Calculated properties

formula; space group; system; functional; remark; result
bulk ScF3; Pm-3m; etch reaction ScF3(s) + 3 CH3OH(g) → Sc(OCH3)3(g) + 3 HF(g); r2SCAN+rVV10; -; overall reaction energy, normalized per atom removed 5.38 eV
gas-phase dissociative ionization e⁻ + InMe(tBu) → In(tBu) + CH3⁺ + 2 e⁻; -; -; r2SCAN-D4//ωB97X-D3(BJ); not checked against measurements; thermochemical threshold at 0 K 11.33 eV
amorphous SiO2 with 4.1 OH per nm²; -; "reaction O-H* + AlMe3 → O-AlMe2* + CH4 (AlMe3 = trimethylaluminium) at a full inhibitor layer of bis(dimethylamino)dimethylsilane (bound by SiMe2(NMe2)2 + H* → SiC4H12N* + C2H7N; 2.1 per nm²), less one molecule per cell,, 1.45 nm² cell, gas at 10 Pa"; transition-state theory on ωB97M-V//r2SCAN+rVV10; "not checked against measurements; one patch of a glass that a learned potential made; the reference layer relaxed to a lower form; the slab has a lower form; with estimated vibrations"; "base-10 logarithm of the per-site net rate in s⁻¹ at 150 °C, assuming no competing reactions 2.6; base-10 logarithm of the per-site net rate in s⁻¹ at 250 °C, assuming no competing reactions 2.4; base-10 logarithm of the per-site net rate in s⁻¹ at 350 °C, assuming no competing reactions 1.9"
clean Mo(110); -; "surface Mo atom (bonded to 10 Mo, and to 3 C and Pt of the adsorbate; 0.2 Å above the adsorbate-free surface's top heavy atom) beside the adsorbed product of the step Pt(MeCp)Me3 → Pt(MeCp)Me2* + Me*, coverage 0.89 per nm²"; RPBE ΔSCF on r2SCAN+rVV10 geometries; "its lab check passed, but had no case like this; the product may have lower forms"; "Mo 3d5/2 binding energy (referenced to the Fermi level, calibrated to one measured line) 228.16 eV; Mo 3d5/2 CLS relative to the substrate component 0.27 eV"